First-principles data

formula & system & functional & remark & result \\
\hline
clean C54-TiSi$_2$(001) surface & reaction Hf(NMe2)4 → C8H23HfN4* + H* (by C-H scission; Hf(NMe2)4 = tetrakis(dimethylamido)hafnium) at a full inhibitor layer of aniline (bound by aniline → C6H6N* + H*; 4.5 per nm²), less one molecule per cell,, 10 Pa gas pressure, 1.57 nm² cell & transition-state theory on optB88-vdW//r²SCAN+rVV10 & not checked against measurements; assumes that the H is carried off; other bonds change too; the inhibitors move aside, over an unknown barrier; the slab has a lower form; with estimated vibrations & log10 of the net rate per site in s⁻¹, ignoring competing reactions (150 °C) -17.5; log10 of the net rate per site in s⁻¹, ignoring competing reactions (250 °C) -15.5; log10 of the net rate per site in s⁻¹, ignoring competing reactions (350 °C) -14.2 \\
W (110), bare & reaction Si2Cl6 → Si(SiCl3)Cl2* + Cl* at a full inhibitor layer of (dimethylamino)trimethylsilane (bound by SiMe3(NMe2) → SiC5H14N* + ½ H2; 2.0 per nm²), 10 Pa gas pressure, 1.48 nm² cell & transition-state theory on r²SCAN+rVV10 & not checked against measurements; from a constrained structure, not a true saddle; other bonds change too; the inhibitors move aside, over an unknown barrier; the top may be a constrained point on the way into the layer; with estimated vibrations & log10 of the net rate per site in s⁻¹, ignoring competing reactions (250 °C) -5.4; log10 of the net rate per site in s⁻¹, ignoring competing reactions (400 °C) -4.3; log10 of the net rate per site in s⁻¹, ignoring competing reactions (550 °C) -3.5 \\
amorphous Si3N4 with 4.3 NH2 and 4.3 NH per nm², carrying the product of N-H* + Ru(dmpd)2 → N-Ru(dmpd)* + Hdmpd & reaction Ru(dmpd)* + H2 → RuH* + Hdmpd, 1.16 nm² cell, gas at 10 Pa & transition-state theory on ωB97M-V//r²SCAN+rVV10 & not checked against measurements; a spin crossing wasn't calculated; its edge-sharing tetrahedra may be unusually reactive; one patch of a glass that a learned potential made; the precursor's own reaction is doubtful; the product can fall back, so it assumes a further step that takes 1 s; the saddle covers only part of the step; the slab has a lower form & log10 of the net rate per site in s⁻¹, ignoring competing reactions (150 °C) -16.4; log10 of the net rate per site in s⁻¹, ignoring competing reactions (250 °C) -13.3; log10 of the net rate per site in s⁻¹, ignoring competing reactions (350 °C) -9.6; log10 of the net rate per site in s⁻¹, ignoring competing reactions (450 °C) -7.0 \\
TiN(100) (clean surface) & reaction [C4H9S]* + LaCp3 → C5H5* + [C4H9S]La(C5H5)2 (LaCp3 = tris(cyclopentadienyl)lanthanum) at a full inhibitor layer of butanethiol (bound by BuSH → C4H9S* + ½ H2; 5.6 per nm²), less one molecule per cell,, 10 Pa gas pressure, 1.78 nm² cell & transition-state theory on r²SCAN+rVV10 & not checked against measurements; from a constrained structure, not a true saddle; in the adsorbed product the ligand only bridges to the surface; other bonds change too; the reference layer relaxed to a lower form; the top may be a constrained point on the way into the layer; with estimated vibrations & log10 of the reverse rate constant in s⁻¹ (250 °C) 10.5 \\
F-terminated amorphous Al$_2$O$_3$ (7.2 F nm⁻²) & reaction Ru(EtCp)2 → Ru(EtCp)* + EtCp* (Ru(EtCp)2 = bis(ethylcyclopentadienyl)ruthenium), 10 Pa gas pressure, 1.11 nm² cell & transition-state theory on optB88-vdW//r²SCAN+rVV10 & r2SCAN+rVV10 missed its lab check on sticking probabilities; an unconfirmed saddle; crowded by its periodic images; one patch of a glass that a learned potential made; the saddle may be that of another motion; the slab has a lower form; with estimated vibrations & Arrhenius activation energy of the reaction from the adsorbed state (250 °C) 3.30 eV; log10 of the rate constant of the reaction from the adsorbed state in s⁻¹ (250 °C) -18.9; log10 of the reverse rate constant in s⁻¹ (250 °C) 9.9; log10 of the forward rate per site in s⁻¹, ignoring the reverse reaction (250 °C) -20.0 \\
Ru (0001), bare & tricarbonyl(trimethylenemethane)ruthenium adsorbed on a full inhibitor layer of butylsilane (bound by SiH3(nBu) → SiC4H10* + H2; 6.3 per nm²), less one molecule per cell,, 10 Pa gas pressure, 1.57 nm² cell & transition-state theory on rev-vdW-DF2//r²SCAN+rVV10 & not checked against measurements; the reference layer relaxed to a lower form; with estimated vibrations & log10 of the equilibrium fractional coverage by the intact molecule, ignoring reactions (250 °C) -10.9 \\
p(2×2) asymmetric-dimer structure of clean Ge(100) & reaction Ge2H6 → GeH3* + GeH3*, A = 1.28 nm² per cell & r²SCAN+rVV10 & this method missed its lab check on barriers; a lower path may exist; an approximate top, which may be no true saddle & activation barrier (from the adsorbed state) 0.55 eV; transition-state energy (relative to the separated reactants) -0.06 eV \\
amorphous HfO$_2$ with 6.7 OH per 100 Å² of surface & reaction O-H* + MoO2Cl2 → O-MoO2Cl* + HCl at a full inhibitor layer of bis(dimethylamino)dimethylsilane (bound by SiMe2(NMe2)2 + H* → SiC4H12N* + C2H7N; 1.7 per nm²), A = 1.19 nm² per cell & optB88-vdW//r²SCAN+rVV10 & not checked against measurements; one patch of a glass that a learned potential made & reaction energy (from the separated reactants to the separated products) -0.91 eV \\
O-Ru(dmpd)*-decorated amorphous TiO$_2$ (4.1 OH per nm²), made by O-H* + Ru(dmpd)2 → O-Ru(dmpd)* + Hdmpd & reaction Ru(dmpd)* + H2 → RuH(dmpd)* + H* (with that H on an atom that held the fragment), A = 1.46 nm² per cell & r²SCAN+rVV10 & one patch of a glass that a learned potential made; the precursor's own reaction is doubtful & length of the new H-O bond in the product 0.96 Å; length of the new Ru-H bond in the product 1.63 Å \\
bare NiSi(010), in the setting Pnma, whose b is the shortest axis & reaction [C4H9S]* + Ru(tmm)(CO)3 → [C4H9S]Ru(tmm)(CO)2* + CO (Ru(tmm)(CO)3 = tricarbonyl(trimethylenemethane)ruthenium) at a full inhibitor layer of butanethiol (bound by BuSH → C4H9S* + H*; 4.4 per nm²), 1.13 nm² cell, gas at 10 Pa & transition-state theory on rev-vdW-DF2//r²SCAN+rVV10 & not checked against measurements; a higher saddle may lie on the way; from a constrained structure, not a true saddle; the slab has a lower form; with estimated vibrations & log10 of the net rate per site in s⁻¹, ignoring competing reactions (150 °C) -31.8; log10 of the net rate per site in s⁻¹, ignoring competing reactions (250 °C) -26.2; log10 of the net rate per site in s⁻¹, ignoring competing reactions (350 °C) -22.4 \\
silicon (100) surface, 2×1 dimer reconstruction, with one hydrogen atom on each dimer atom & reaction Ru(acac)2(CO)2 → RuC12H14O6* (in which the surface's Si-Si bond parts; Ru(acac)2(CO)2 = bis(acetylacetonato)dicarbonylruthenium), A = 2.36 nm² per cell & r²SCAN+rVV10 & not checked against measurements & reaction energy (from the separated reactants to the adsorbed products) -0.15 eV \\
AlN(0001), with NH2 on three in four of the top Al atoms and NH3 on the rest, carrying the product of N-H* + Ru(EtCp)(dmpd) → N-Ru(EtCp)* + Hdmpd & reaction Ru(EtCp)* + H2 → RuH* + EtCpH, A = 1.00 nm² per cell & optB88-vdW//r²SCAN+rVV10 & not checked against measurements; a lower path may exist; a structure isn't fully relaxed; the polar slab has an unscreened field; the precursor's own reaction is doubtful; the saddle covers only part of the step; the saddle may be that of another motion & activation barrier (from the adsorbed state) 1.99 eV; transition-state energy (relative to the separated reactants) 1.82 eV \\
Ru(0001) (bare) vs. amorphous HfO$_2$ (bare) & initial uptake of bis(cyclopentadienyl)ruthenium with no inhibitor, p$_{precursor}$ = 10 Pa & transition-state theory on optB88-vdW//r²SCAN+rVV10 (no better than guessing on published processes) & r2SCAN+rVV10 missed its lab check on sticking probabilities; first steps on ideal surfaces, not a film's selectivity; one patch of a glass that a learned potential made; the limits are for a further step that takes 1 s or no time; this approach missed its lab check on selectivity; uptake on Ru(0001) may be too high; uptake on bare HfO2 is rough & lower limit of log10 of the uptake rate on Ru(0001) over that on bare HfO2 (250 °C) 9.7; lower limit of log10 of the uptake rate on Ru(0001) over that on bare HfO2 (350 °C) 8.7; upper limit of log10 of the uptake rate on Ru(0001) over that on bare HfO2 (250 °C) 11.0; upper limit of log10 of the uptake rate on Ru(0001) over that on bare HfO2 (350 °C) 12.0 \\
bare β-Mo2N(001) & reaction HfCl4 → HfCl3* + Cl*, 10 Pa gas pressure, 1.44 nm² cell & transition-state theory on optB88-vdW//r²SCAN+rVV10 & r2SCAN+rVV10 missed its lab check on sticking probabilities; its electronic state is in doubt; r2SCAN+rVV10's magnetism here may be an artefact; the product can fall back, so it assumes a further step that takes 1 s; the product is barely a minimum; the slab has a lower form & log10 of the net rate per site in s⁻¹, ignoring competing reactions (150 °C) -9.3; log10 of the net rate per site in s⁻¹, ignoring competing reactions (250 °C) -7.4; log10 of the net rate per site in s⁻¹, ignoring competing reactions (350 °C) -6.0; log10 of the net rate per site in s⁻¹, ignoring competing reactions (450 °C) -5.0 \\
amorphous Si2N2O with 1.7 NH2, 3.4 OH and 3.4 NH per nm² & reaction O-H* + Hf(OtBu)4 → O-Hf(OtBu)3* + tBuOH (Hf(OtBu)4 = tetrakis(tert-butoxo)hafnium), 1.18 nm² cell, gas at 10 Pa & transition-state theory on r²SCAN+rVV10 & this method missed its lab check on sticking probabilities; a lower, reacted state exists; crowded by its periodic images; its edge-sharing tetrahedra may be unusually reactive; one patch of a glass that a learned potential made; the slab has a lower form & Arrhenius activation energy of the reaction from the adsorbed state (250 °C) 0.27 eV; log10 of the prefactor of the reaction from the adsorbed state in s⁻¹ (250 °C) 12.7; log10 of the rate constant of the reaction from the adsorbed state in s⁻¹ (250 °C) 10.1; log10 of the reverse rate constant in s⁻¹ (250 °C) 11.5; log10 of the reaction probability per collision (250 °C) -0.7 \\
α-cristobalite SiO2(101) with 4.9 Cl per nm² & reaction Mo(PhEt)2 → Mo(PhEt)* + PhEt (Mo(PhEt)2 = bis(ethylbenzene)molybdenum), 1.63 nm² cell & r²SCAN+rVV10 & not checked against measurements & reaction energy (from the separated reactants to the separated products) 2.22 eV \\
Cu (111), bare & reaction [C2H3O2]* + CoCp(CO)2 → [C2H3O2]Co(C5H5)(CO)* + CO (CoCp(CO)2 = dicarbonyl(cyclopentadienyl)cobalt) at a full inhibitor layer of acetic acid (bound by AcOH → C2H3O2* + ½ H2; 6.7 per nm²), A = 1.48 nm² per cell & r²SCAN+rVV10 & not checked against measurements & reaction energy (from the separated reactants to the adsorbed products) 1.27 eV; reaction energy (from the separated reactants to the separated products) 1.43 eV \\
Pt (111), bare & HfCl4 adsorbed on a full inhibitor layer of pyridine (bound by pyridine → C5H4N* + ½ H2; 4.2 per nm²), less one molecule per cell,, A = 1.67 nm² per cell & r²SCAN+rVV10 & not checked against measurements; it binds more strongly between the inhibitors & molecular adsorption energy (negative if bound) -0.92 eV \\
bare NiAl(110) & reaction Ru(dmbd)(CO)3 → C9H9O3Ru* + H* (by C-H scission; Ru(dmbd)(CO)3 = tricarbonyl(2,3-dimethylbutadiene)ruthenium), 0.92 nm² cell & r²SCAN+rVV10 & other bonds change too & Bader charge of the reacting Al atom at the transition state 1.99 e; Bader charge of the reacting C atom at the transition state -0.70 e; Bader charge of the reacting H atom at the transition state -0.16 e \\
amorphous MoO3 with 4.1 OH per nm² (a model of molybdenum's native oxide) & reaction O-H* + Hf(NMe2)4 → O-Hf(NMe2)3* + HNMe2 (Hf(NMe2)4 = tetrakis(dimethylamido)hafnium) at a full inhibitor layer of 3-hexyne (bound by hexyne + H* → C6H11*; 2.7 per nm²), less one molecule per cell,, 1.46 nm² cell, gas at 10 Pa & transition-state theory on rev-vdW-DF2//r²SCAN+rVV10 & not checked against measurements; a surface atom is drawn up, over an unknown barrier; from a constrained structure, not a true saddle; one patch of a glass that a learned potential made; with estimated vibrations & log10 of the reverse rate constant in s⁻¹ (250 °C) 7.6; log10 of the reaction probability per collision (250 °C) 0.0 \\
disordered RuO2 layer on Ru(0001), with 3.8 OH per nm² (a model of ruthenium's native oxide) & bis(tert-butylimido)bis(dimethylamido)molybdenum adsorbed, 1.57 nm² cell & RPBE//r²SCAN+rVV10 & not checked against measurements; includes a change of the surface's moments; its electronic state is in doubt; one patch of a glass that a learned potential made & molecular adsorption energy (negative if bound) 0.34 eV \\
wurtzite-type CoO(0001) surface with a bridging OH coverage of 5.7 nm⁻² (model of the native oxide of Co) & reaction [C4H9O3P]H* + MoCl5 → [C4H9O3P]MoCl4* + HCl at a full inhibitor layer of butylphosphonic acid (bound by BuPO3H2 → PC4H10O3* + H*; 2.8 per nm²), A = 1.40 nm² per cell & r²SCAN+rVV10 & an unconfirmed saddle; its electronic state is in doubt & Bader charge of the reacting H atom at the transition state 0.46 e; Bader charge of the reacting Mo atom at the transition state 2.02 e; Bader charge of the reacting Cl atom at the transition state -0.52 e \\
ZnO(0001) (wurtzite, hydroxylated, bridging OH 5.6/nm²) & reaction MoCl5 → MoCl3* + Cl* + Cl* (in which further bonds part too), A = 1.08 nm² per cell & optB88-vdW//r²SCAN+rVV10 & r2SCAN+rVV10 missed its lab check on barriers; a lower path may exist; includes a rearrangement of the surface; other bonds change too; the polar slab has an unscreened field & activation barrier (from the adsorbed state) 0.55 eV \\
hydrogen-passivated Si$_{0.5}$Ge$_{0.5}$(100)-(2×1) surface with a single H on every dimer atom & reaction Si-H* + RuO4 → Si-(RuO4·H)*, A = 1.22 nm² per cell & HSE06-D3(BJ)//r²SCAN+rVV10 & r2SCAN+rVV10 missed its lab check on barriers; its electronic state is in doubt; one random arrangement of the alloy & transition-state energy (relative to the separated reactants) -0.31 eV \\